First-principles data

the aqueous cleavage of the Si-Si bond of SiH(SiH3)(OH)-SiH3 (a cluster model of silicon) by NH2O⁻, 3 further explicit waters, etchant at 1 mol/L, associative path
functional: DLPNO-CCSD(T)/CBS//B3LYP-D4 plus ωB97M-V/SMD solvation
remark: this method missed its lab check
Gibbs free energy of the product complex relative to the separated reactants at 25 °C: -105.3 kJ mol⁻¹

SiF₃–N(CH₃)₂ + H2O (aqueous Si–N cleavage, SiCN cluster model), 3 additional explicit water molecules, pure water, associative mechanism
functional: ωB97M-V/C-PCM//B3LYP-D4
remark: this method missed its lab check
Gibbs free energy of the product complex relative to the separated reactants at 25 °C: -97.2 kJ mol⁻¹

aqueous reaction Si(NH₂)(OH)₂-NHSiH₃ + H₃PO₄ + H₃O⁺ (Si–N cleavage, silicon nitride cluster model), with 3 extra water molecules treated explicitly, 1 mol L⁻¹ preassembled etchant, via an associative pathway
functional: PBE0-D3(BJ)/SMD//B3LYP-D4
remark: this method missed its lab check
Gibbs free energy of the product complex relative to the separated reactants at 25 °C: -70.0 kJ mol⁻¹

the aqueous cleavage of the Si-Ge bond of Si(GeH3)3-GeH3 (a cluster model of SiGe) by F⁻ with NH4⁺, 3 further explicit waters, etchant at 1 mol/L, its parts already together, associative path
functional: PBE0-D3(BJ)/SMD//B3LYP-D4
remark: this method missed its lab check
Gibbs free energy of the product complex relative to the separated reactants at 25 °C: 33.9 kJ mol⁻¹

wet-etch step in which aqueous F⁻ breaks the Si-Ge bond of the SiGe cluster model SiH₂(GeH₃)-GeH₃, 1 explicit waters beyond the reactants, c(etchant) = 1 mol/L, associative
functional: r²SCAN-D4/SMD//B3LYP-D4
remark: this method missed its lab check; with so few waters the separated reactants lie too high, so the etchant seems too reactive
Gibbs free energy of the product complex relative to the separated reactants at 25 °C: -56.1 kJ mol⁻¹

the aqueous cleavage of the Si-Si bond of Si(OH)3-Si(SiH3)2GeH3 (a cluster model of SiGe) by water, 3 further explicit waters, in pure water, associative path
functional: LC-ωPBE-D3(BJ)/SMD//B3LYP-D4
remark: this method missed its lab check
Gibbs free energy of the product complex relative to the separated reactants at 25 °C: -70.7 kJ mol⁻¹

H₃PO₄-promoted Si–O hydrolysis in water of Si(CH₃)(OH)₂-OSiH₃ (a cluster model of low-k organosilicate glass), 3 additional explicit water molecules, 1 M etchant, associative mechanism
functional: LC-ωPBE-D3(BJ)/SMD//B3LYP-D4
remark: this method missed its lab check; a structure keeps a stray imaginary mode
Gibbs free energy of the product complex relative to the separated reactants at 25 °C: 30.9 kJ mol⁻¹

NH₃-assisted Si-Ge hydrolysis step in aqueous etching of SiGe (modeled by the Si(OH)₃-GeH₃ cluster), 3 additional explicit water molecules, 1 M etchant, associative mechanism
functional: ωB97M-V/C-PCM//B3LYP-D4
remark: this method missed its lab check
Gibbs free energy of the product complex relative to the separated reactants at 25 °C: -61.8 kJ mol⁻¹

HF₂⁻-mediated Zr–O bond scission in the ZrO₂ model cluster Zr(OH)₃-OZr(OH)₃ in water, extra explicit waters: 4, etchant: 1 M, path: new group binds to the metal first
functional: ωB97M-V/SMD//B3LYP-D4
remark: this method missed its lab check; includes the metal's uptake of water; the metal may hold too few waters; forms with a further bridge, which can be much lower, were left out
Gibbs free energy of the product complex relative to the separated reactants at 25 °C: -140.2 kJ mol⁻¹

attack of aqueous F⁻, accompanied by NH₄⁺, on SiGe (modeled by the SiH₃-GeH₃ cluster) with rupture of the Si–Ge bond, with 3 extra water molecules treated explicitly, 1 mol L⁻¹ preassembled etchant, via an associative pathway
functional: LC-ωPBE-D3(BJ)/SMD//B3LYP-D4
remark: this method missed its lab check
Gibbs free energy of the product complex relative to the separated reactants at 25 °C: -14.4 kJ mol⁻¹

the aqueous cleavage of the Si-Si bond of SiF3-Si(SiH3)2GeH3 (a cluster model of SiGe) by OH⁻, 3 further explicit waters, etchant at 1 mol/L, associative path
functional: r²SCAN-D4/SMD//B3LYP-D4
remark: this method missed its lab check
Gibbs free energy of the product complex relative to the separated reactants at 25 °C: -154.3 kJ mol⁻¹

OH⁻-mediated Si–Ge bond scission in the SiGe model cluster SiH₂(GeH₃)-GeH₃ in water, 2 additional explicit water molecules, 1 M etchant, associative mechanism
functional: PBE0-D3(BJ)/SMD//B3LYP-D4
remark: this method missed its lab check
Gibbs free energy of the product complex relative to the separated reactants at 25 °C: -47.5 kJ mol⁻¹

aqueous-phase scission of the yttrium–oxygen bond in YF₂(H₂O)-OY(OH)₂(H₂O) (a molecular model for Y₂O₃) by H₂O₂ (whose oxygen–oxygen bond stays intact), extra explicit waters: 3, etchant: 1 M, path: new group binds to the metal first
functional: ωB97M-V/C-PCM//B3LYP-D4
remark: this method missed its lab check; includes the metal's uptake of water; the metal may hold too few waters; forms with a further bridge, which can be much lower, were left out
Gibbs free energy of the product complex relative to the separated reactants at 25 °C: -125.0 kJ mol⁻¹

the aqueous cleavage of the Si-Ge bond of Si(GeH3)(OH)F-GeH3 (a cluster model of SiGe) by water, 3 further explicit waters, in pure water, associative path
functional: PBE0-D3(BJ)/SMD//B3LYP-D4
remark: this method missed its lab check
Gibbs free energy of the product complex relative to the separated reactants at 25 °C: -73.1 kJ mol⁻¹

HF₂⁻-mediated Si–Ge bond scission in the SiGe model cluster SiH₂(GeH₃)-GeH₃ in water, 4 additional explicit water molecules, 1 M etchant, associative mechanism
functional: ωB97M-V/SMD//B3LYP-D4
remark: this method missed its lab check
Gibbs free energy of the product complex relative to the separated reactants at 25 °C: -52.6 kJ mol⁻¹

H₃PO₄-induced splitting of InCl₂(H₂O)-AsH₂ (InAs model cluster) at its In–As bond under aqueous conditions, extra explicit waters: 3, etchant: 1 M, path: new group binds to the metal first
functional: ωB97M-V/C-PCM//B3LYP-D4
remark: this method missed its lab check; includes the metal's uptake of water; the metal may hold too few waters
Gibbs free energy of the product complex relative to the separated reactants at 25 °C: -4.3 kJ mol⁻¹

silicon nitride wet-etch step in which two HF molecules cleave the Si-N bond of the model cluster Si(NH₂)₂(OH)-NH₂ in water, with 3 extra water molecules treated explicitly, 1 mol L⁻¹ preassembled etchant, via an associative pathway
functional: LC-ωPBE-D3(BJ)/SMD//B3LYP-D4
remark: this method missed its lab check
Gibbs free energy of the product complex relative to the separated reactants at 25 °C: -120.3 kJ mol⁻¹

HF attack on AlF₂(H₂O)₃-F with Al–F cleavage in water, extra explicit waters: 3, etchant: 1 M, path: new group binds to the metal first
functional: PBE0-D3(BJ)/SMD//B3LYP-D4
remark: this method missed its lab check
Gibbs free energy of the product complex relative to the separated reactants at 25 °C: -9.3 kJ mol⁻¹

the aqueous cleavage of the Si-Si bond of Si(SiH3)(OH)2-SiH3 (a cluster model of silicon) by OH⁻, 1 further explicit water, etchant at 1 mol/L, associative path
functional: PBE0-D3(BJ)/SMD//B3LYP-D4
remark: this method missed its lab check; with so few waters the separated reactants lie too high, so the etchant seems too reactive
Gibbs free energy of the product complex relative to the separated reactants at 25 °C: -121.4 kJ mol⁻¹

splitting of the silicon model compound Si(OH)₃-SiF₃ at the Si-Si bond by the F⁻ anion in water, 3 additional explicit water molecules, 1 M etchant, associative mechanism
functional: PBE0-D3(BJ)/SMD//B3LYP-D4
remark: this method missed its lab check
Gibbs free energy of the product complex relative to the separated reactants at 25 °C: -74.3 kJ mol⁻¹

cleavage of the Si–N bond of the silicon nitride cluster model SiF₃-N(SiH₃)₂ by H₃PO₄ in aqueous solution, no further explicit waters, etchant at 1 mol/L, associative path
functional: PBE0-D3(BJ)/SMD//B3LYP-D4
remark: this method missed its lab check
Gibbs free energy of the product complex relative to the separated reactants at 25 °C: -1.2 kJ mol⁻¹

aqueous cleavage of the Si-O bond of Si(OSiH3)2(O⁻)-OSiH3 (a cluster model of SiO2 in an alkali) by water (helped by H3PO4), 3 additional explicit water molecules, 1 M etchant, associative mechanism
functional: PBE0-D3(BJ)/SMD//B3LYP-D4
remark: this method missed its lab check
Gibbs free energy of the product complex relative to the separated reactants at 25 °C: -41.7 kJ mol⁻¹

NH₃-induced splitting of Al(OH)₂(H₂O)-OAl(OH)₂(H₂O) (Al₂O₃ model cluster) at its Al–O bond under aqueous conditions, extra explicit waters: 3, etchant: 1 M, path: new group binds to the metal first
functional: r²SCAN-D4/SMD//B3LYP-D4
remark: this method missed its lab check; includes the metal's uptake of water; the metal may hold too few waters; forms with a further bridge, which can be much lower, were left out
Gibbs free energy of the product complex relative to the separated reactants at 25 °C: -10.9 kJ mol⁻¹

SiH(GeH₃)(OH)-GeH₃ + HF₂⁻ + NH₄⁺ reaction (aqueous, Si-Ge cleavage, SiGe cluster model), with 3 extra water molecules treated explicitly, 1 mol L⁻¹ preassembled etchant, via an associative pathway
functional: ωB97M-V/C-PCM//B3LYP-D4
remark: this method missed its lab check
Gibbs free energy of the product complex relative to the separated reactants at 25 °C: -86.1 kJ mol⁻¹